Simulation summary

With r2SCAN+rVV10, we obtain for Ba2InSbSe5 in Cmc21 a theoretical density of 5.59 g/cm³, a formation energy with respect to competing phases of -11 meV/atom and an E_coh per atom of 4.00 eV atom⁻¹. Experimentally, Ba2InSbSe5 (orthorhombic) has a density of 5.65 g/cm³ (153 K, calculated from X-ray cell).

Calculations on In4Te7Se3 in #10 with r2SCAN+rVV10 yield a theoretical density of 5.77 g/cm³, a formation energy with respect to competing phases of 11 meV/atom and an E_coh per atom of 2.97 eV atom⁻¹.

Calculations on BaSnS3 in Pnma with r2SCAN meta-GGA yield a theoretical density of 4.70 g/cm³, a formation energy with respect to competing phases of 3 meV/atom and an E_coh per atom of 4.16 eV atom⁻¹. When BaSnS3 (monoclinic) is measured, the density is 4.14 g/cm³ (experimental).

Calculations on Co3Be17Al4 in #215 with r2SCAN meta-GGA yield a theoretical density of 3.40 g/cm³, a formation energy with respect to competing phases of 34 meV/atom, an E_coh per atom of 4.09 eV atom⁻¹ and a density of states at the Fermi level of 0.33 per eV per atom.

Calculations on CsV4S8 in #5 with r2SCAN meta-GGA yield a theoretical density of 2.94 g/cm³, a formation energy with respect to competing phases of -2 meV/atom and an E_coh per atom of 4.49 eV atom⁻¹.

Calculations on In2PbSnBi2 in #187 with r2SCAN meta-GGA yield a theoretical density of 8.99 g/cm³, a formation energy with respect to competing phases of 109 meV/atom, an E_coh per atom of 2.52 eV atom⁻¹ and a density of states at the Fermi level of 0.46 per eV per atom.

Calculations on AgCuRh2O4 in #187 with r2SCAN+U yield a theoretical density of 7.48 g/cm³ and a formation energy with respect to competing phases of 0 meV/atom.

With r2SCAN meta-GGA, we obtain for RaAg2GeS4 in I222 a theoretical density of 5.36 g/cm³, a formation energy with respect to competing phases of -32 meV/atom and an E_coh per atom of 3.77 eV atom⁻¹.

With r2SCAN meta-GGA, we obtain for TiC in #194 a theoretical density of 4.76 g/cm³, a formation energy with respect to competing phases of 232 meV/atom, an E_coh per atom of 6.90 eV atom⁻¹ and a density of states at the Fermi level of 0.19 per eV per atom. Experimentally, TiC (B1, Fm-3m) has a cohesive energy of 1370 kJ/mol. Experimentally, TiC (cubic, Fm-3m) has a density of 4.92 g/cm³ (theoretical).

With r2SCAN meta-GGA, we obtain for Ti3TaN4 in #166 a theoretical density of 8.08 g/cm³, a formation energy with respect to competing phases of 81 meV/atom, an E_coh per atom of 6.86 eV atom⁻¹ and a density of states at the Fermi level of 0.42 per eV per atom.

Calculations on Fe2Al in #139 with r2SCAN meta-GGA yield a theoretical density of 6.19 g/cm³, a formation energy with respect to competing phases of 27 meV/atom, an E_coh per atom of 4.51 eV atom⁻¹ and a density of states at the Fermi level of 0.41 per eV per atom.

With r2SCAN meta-GGA, we obtain for IrPt3Cu4As in Amm2 a theoretical density of 14.37 g/cm³, a formation energy with respect to competing phases of 158 meV/atom, an E_coh per atom of 4.81 eV atom⁻¹ and a density of states at the Fermi level of 0.49 per eV per atom.

Calculations on CsAu3 in R-3m with r2SCAN+rVV10 yield a theoretical density of 9.91 g/cm³, a formation energy with respect to competing phases of 24 meV/atom, an E_coh per atom of 3.22 eV atom⁻¹ and a density of states at the Fermi level of 0.29 per eV per atom.

With r2SCAN meta-GGA, we obtain for Sc8O7 in #166 a theoretical density of 4.40 g/cm³, a formation energy with respect to competing phases of 91 meV/atom, an E_coh per atom of 6.38 eV atom⁻¹ and a density of states at the Fermi level of 0.44 per eV per atom.

Calculations on V3Ru5CuGe in #8 with r2SCAN meta-GGA yield a theoretical density of 10.01 g/cm³, a formation energy with respect to competing phases of 28 meV/atom, an E_coh per atom of 5.64 eV atom⁻¹ and a density of states at the Fermi level of 0.32 per eV per atom.

Calculations on ZnNi17O18(SeO3)2 in #166 with r2SCAN+U yield a theoretical density of 5.82 g/cm³ and a formation energy with respect to competing phases of 36 meV/atom.

With r2SCAN meta-GGA, we obtain for ScTi4Si2N8 in #166 a theoretical density of 4.43 g/cm³, a formation energy with respect to competing phases of 62 meV/atom, an E_coh per atom of 6.37 eV atom⁻¹ and a density of states at the Fermi level of 0.21 per eV per atom.

Calculations on MoO(OH) in #87 with r2SCAN+U yield a theoretical density of 4.49 g/cm³ and a formation energy with respect to competing phases of 85 meV/atom.

With r2SCAN meta-GGA, we obtain for Cs3AgAl4O8 in #63 a theoretical density of 4.75 g/cm³, a formation energy with respect to competing phases of 13 meV/atom and an E_coh per atom of 5.24 eV atom⁻¹.

Calculations on RhPtSb in #62 with r2SCAN+rVV10 yield a theoretical density of 13.68 g/cm³, a formation energy with respect to competing phases of 55 meV/atom, an E_coh per atom of 5.18 eV atom⁻¹ and a density of states at the Fermi level of 0.27 per eV per atom.

With r2SCAN meta-GGA, we obtain for Sn4S5 in #87 a theoretical density of 4.79 g/cm³, a formation energy with respect to competing phases of 108 meV/atom, an E_coh per atom of 3.47 eV atom⁻¹ and a density of states at the Fermi level of 0.38 per eV per atom.

With GGA-PBEsol, we obtain for Ti4TaB4N3 in P-3m1 a theoretical density of 7.02 g/cm³, a formation energy with respect to competing phases of 43 meV/atom and a density of states at the Fermi level of 0.31 per eV per atom.

Calculations on Pd5CuHg3 in #107 with r2SCAN meta-GGA yield a theoretical density of 13.54 g/cm³, an E_coh per atom of 2.98 eV atom⁻¹ and a density of states at the Fermi level of 0.408 per eV per atom.

With r2SCAN meta-GGA, we obtain for LiMgTa2O4F in P-6c2 a theoretical density of 8.24 g/cm³, a formation energy with respect to competing phases of 47 meV/atom and an E_coh per atom of 6.31 eV atom⁻¹.

Calculations on Cs3InSb2 in C2/m (no spin) with r2SCAN+rVV10 yield a theoretical density of 4.78 g/cm³ and an E_coh per atom of 2.37 eV atom⁻¹.

With r2SCAN+rVV10, we obtain for BaY3Te4 in #186 a theoretical density of 5.95 g/cm³, a formation energy with respect to competing phases of 29 meV/atom, an E_coh per atom of 4.82 eV atom⁻¹ and a density of states at the Fermi level of 0.51 per eV per atom.

Calculations on BeP2 in C2221 with r2SCAN meta-GGA yield a theoretical density of 2.29 g/cm³ and an E_coh per atom of 3.85 eV atom⁻¹. When BeP2 (phase not stated) is measured, the density is 2.49 g/cm³.

With r2SCAN meta-GGA, we obtain for TiZnAl6 in #123 a theoretical density of 3.64 g/cm³, a formation energy with respect to competing phases of 70 meV/atom, an E_coh per atom of 3.61 eV atom⁻¹ and a density of states at the Fermi level of 0.48 per eV per atom.

With r2SCAN+rVV10, we obtain for Er15Ga2Si14 in #71 a theoretical density of 7.90 g/cm³, a formation energy with respect to competing phases of 9 meV/atom and a density of states at the Fermi level of 0.45 per eV per atom.

Calculations on Cs2SnBr2F2 in #62 with r2SCAN+rVV10 yield a theoretical density of 4.40 g/cm³, a formation energy with respect to competing phases of 22 meV/atom and an E_coh per atom of 3.60 eV atom⁻¹.

With r2SCAN meta-GGA, we obtain for Pa3Tc2CoSn3 in #189 a theoretical density of 11.73 g/cm³, a formation energy with respect to competing phases of 49 meV/atom, an E_coh per atom of 5.50 eV atom⁻¹ and a density of states at the Fermi level of 0.58 per eV per atom.

Calculations on YSc4O in #63 with r2SCAN+rVV10 yield a theoretical density of 3.79 g/cm³, a formation energy with respect to competing phases of 128 meV/atom, an E_coh per atom of 4.97 eV atom⁻¹ and a density of states at the Fermi level of 0.89 per eV per atom.